Calculated properties

r2SCAN+rVV10 gives PbTcO4Cl (C2/m) an energy separation between the two highest valence bands of 0.27 eV.
HSE06 hybrid DFT predicts that Na3RhTi2S6 (C2/m) has a largest absolute integrated magnetization in any Ti atomic sphere of 0.79 Bohr magnetons.
r2SCAN+U predicts that BaNi2(PO4)2 (R-3) has an effective mass of conduction electrons within the a–b plane of 34 m_e.
r2SCAN+rVV10 predicts that FeC6H2O4N2·2H2O (P-1) has an effective mass of electrons of 0.98 m_e.
HSE06 hybrid DFT predicts that ScPtCuSn (F-43m) has a calculated E_gap of 0.0 eV.
r2SCAN+rVV10 gives Mo3Te4Se2 (P3m1) an average volume of molybdenum atoms by Bader partitioning of 15.4 Å^3, an average volume of tellurium atoms by Bader partitioning of 30.2 Å^3 and an average volume of selenium atoms by Bader partitioning of 27.4 Å^3.
r2SCAN meta-GGA predicts that ScPd12Bi3 (P4/mmm) has a R(450 nm) of 60 %, a R(550 nm) of 63 %, a R(633 nm) of 63 % and a R(650 nm) of 62 %.
r2SCAN meta-GGA gives LaNiPt4 (P6/mmm) a total magnetic moment per atom of 0.1 μB per atom.
r2SCAN+U gives Na2CeVF8 (P2/m) a n(Ce 5d) per atom summed over filled states of 0.9, a cerium 5d band centre (filled states only, valence band top at zero) of -6.13 eV, a n(Ce 4f) per atom summed over filled states of 1.2, a cerium 4f band centre (filled states only, valence band top at zero) of -0.37 eV, a n(V 3d) per atom summed over filled states of 2.9 and a vanadium 3d band centre (filled states only, valence band top at zero) of -3.28 eV.
r2SCAN meta-GGA predicts that K3CmO3 (Imma) has a hole effective mass along the a axis of 3.4 m_e and a m_h* along b of 16 m_e.
HSE06 hybrid DFT gives Ba3Ce2UAs6 (C2/m) a calculated E_gap of 0.0 eV.
r2SCAN meta-GGA predicts that YbCo3P2 (Pmmn) has a total magnetic moment per atom of 0.1 μB per atom.
r2SCAN+U predicts that Ba4FeTaO8 (Cmmm) has a bulk modulus B_0 of 111 GPa.
r2SCAN+rVV10 gives Zr3TeBr7 (P3m1) a m* of holes parallel to the (001) plane of 8.9 m_e and a c-axis hole mass m_h,c of 7.6 m_e.
r2SCAN+U+rVV10 predicts that K3SrMn2Cl9 (P-3m1) has a calculated E_gap of 4.7 eV.
r2SCAN meta-GGA predicts that Na3U2TiS6 (C2/m) has an enthalpy of formation of -1.7 eV per atom.
r2SCAN+rVV10 gives Ba7AuSb2O2 (I4/mmm) a Bader partial charge averaged over Ba sites of 1.26 e, a Bader partial charge averaged over Au sites of -2.06 e, a Bader partial charge averaged over Sb sites of -1.90 e and a Bader partial charge averaged over O sites of -1.48 e.
r2SCAN meta-GGA gives LaCu2Sn2 (C2/m) an interband part of Im ε(ω) at a photon energy of 3 eV of 15 and an interband part of Im ε(ω) at a photon energy of 5 eV of 11.
r2SCAN+rVV10 predicts that Rb2LaPuTe4 (P2/m) has a total magnetic moment per atom of 0.6 μB per atom.
r2SCAN shifted to the HSE06 gap gives Ag2NiCr2S6 (C2/m) a refractive index along the c axis at 589 nm of 3.32, a refractive index for 589 nm light polarised parallel to the b-axis of 3.51 and an index of refraction for 589 nm light polarized perpendicular to the bc-plane of 4.31.
r2SCAN+rVV10 predicts that Cm2TeI2 (R-3m) has an average Bader charge of Cm of 1.42 e, a Bader partial charge averaged over Te sites of -1.49 e and a Bader partial charge averaged over I sites of -0.68 e.
r2SCAN meta-GGA gives NiIr2 (Immm) an avg. Im ε_inter for λ from 800 to 2500 nm of 94.
r2SCAN meta-GGA gives MnNi9Ga2 (P4/mmm) a 3d-projected local density of states at the Fermi level per eV per manganese atom of 0.38, a 3d-projected local density of states at the Fermi level per eV per nickel atom of 0.56, a 4s-projected local density of states at the Fermi level per eV per gallium atom of 0.10 and a 4p-projected local density of states at the Fermi level per eV per gallium atom of 0.17.
r2SCAN meta-GGA gives Eu2Rh5B4 (Fmmm) a Bader partial charge averaged over Eu sites of 1.40 e, a Bader partial charge averaged over Rh sites of -0.46 e and a Bader partial charge averaged over B sites of -0.12 e.